First-principles data

Crystal, Space group, Theory, Total magnetic moment per atom [μ_B/atom]
V₂Fe₃CoO₁₀, P2₁/c, r2SCAN+U, 0.00